DFT results

crystal & space group & system & method & remark & result \\
\hline
PtNiF2 & R-3m & (11-20) surface, 4.2 Å film & r²SCAN & doubtful & N(E) within ~0.2 eV of EF 0.374 states/eV per atom; spin polarization near the Fermi level -61.52 % \\
MgZn₂S₂Te & #44 & - & r2SCAN+D4 & - & effective mass of electrons 0.20 m_0 \\
Ag7InSn2 & C2/m & - & vdW-DF-cx & - & N(E) within ~0.4 eV of EF 0.305 states/eV per atom \\
La2MnNiO6 & P21/c & neutral O vacancy (site 1 of 3), 40-atom cell, from the pure elements & r²SCAN & - & defect formation energy 4.17 eV \\
gold tin antimonide AuSnSb₂ & #122 & (110)-oriented surface, 9.0 Å slab & r²SCAN & doubtful: the gap is so narrow that the bands may be crossed or inverted & calculated VBM–CBM gap 0.02 eV \\
LaIn6 & P4/nbm & (101) surface, 7.8 Å film & r²SCAN & doubtful & N(E) within ~0.2 eV of EF 0.395 states/eV per atom \\
NaNiO₂ (sodium nickel oxide) & #14 & (010)-oriented surface, 6.0 Å slab & r²SCAN & - & calculated VBM–CBM gap 0.81 eV \\
orthorhombic inverse perovskite Sr₃SiO & - & (001)-oriented surface, 14.1 Å slab & r2SCAN+D4 & - & specific surface energy 0.69 J/m^2 \\